Simulation summary

EAM (force field) run on Ti3Co5Al4 [No. 25], +3% equibiaxial strain in (010) (remark: doubtful: it relaxed to a cell whose proportions differ from the given one's by over 8%) finished: E_strained − E_unstrained = 11.72 meV/atom, average in-plane stress (tensile positive) = 3.740 GPa
DD-r²SCANH run on C4H7BrINTe2 [No. 9], pressure: 3 GPa finished: computed electronic band gap = 2.84 eV
PBEsol run on Cu3Ta13 [No. 38] finished: DOS near EF (about ±0.4 eV) = 0.879 states/eV per atom
B1WC run on BaSr2CaTe4 [No. 10] finished: computed electronic band gap = 2.31 eV
HSE06 run on ScO2 [No. 12], -2.4% equibiaxial strain in (001) finished: distance from oxygen to the furthest atom in its first coordination sphere = 2.171 Å, perpendicular strain ε⊥ along the (001) normal = 2.370 %
r2SCAN run on NbMn8Co3 [P3m1] (remark: doubtful) finished: computed electronic band gap = 0.00 eV
HSE06 run on 211 MAX phase Ti2AlC, uniaxial strain ∥ [0001]: +2%, transverse dimensions constant finished: computed electronic band gap = 0.00 eV; vs observed: unstrained Ti2AlC (MAX phase, P63/mmc): band gap 0 eV (a metal, no gap)
r²SCAN+D3(BJ) run on TiPt2Se3Te3 [No. 157], +1.2% equibiaxial strain in (0001) finished: DOS near EF (about ±0.2 eV) = 0.120 states/eV per atom, E_strained − E_unstrained = 2.189 meV/atom, average in-plane stress (tensile positive) = 1.069 GPa
rVV10 run on NbSn2S6 [R-3] (remark: without LO-TO splitting) finished: top zone-centre optical mode = 323 cm⁻¹
OFR2 run on C6H9N3S2 [No. 4], -3% equibiaxial strain in (001) (remark: doubtful) finished: hole effective mass mh* harmonically averaged over directions = 4.265 m_0
rVV10 run on Nb2SnTe6 [No. 12] finished: DOS near EF (about ±0.2 eV) = 0.539 states/eV per atom
r²SCAN+D4 run on GaAl4N5 [No. 82], ε_[110] = +2%, uniaxial finished: computed electronic band gap = 3.83 eV
r2SCAN run on KLaCl4 [No. 123] finished: elastic stiffness coefficient c33 = 41.92 GPa, elastic stiffness coefficient c44 = 9.36 GPa, Poisson's ratio (Hill) = 0.294, polycrystalline P-wave velocity = 4.067 km/s, speed of sound (shear waves, polycrystal) = 2.195 km/s, Debye temperature derived from elastic moduli = 236.9 K
HSE06+D3 run on Al2InGaSe2S2 [No. 8], 67% unlike-species pairs, Cm ordering finished: computed electronic band gap = 2.34 eV
SevenNet-0 (machine-learned potential) run on CoCu5Pd3 [No. 44] finished: mean atomic volume = 13.0 Å3/atom
PBEsol+D3(BJ) run on NOIF4 [No. 108], pressure: 1 GPa (remark: doubtful) finished: hole effective mass mh* harmonically averaged over directions = 5.359 m_0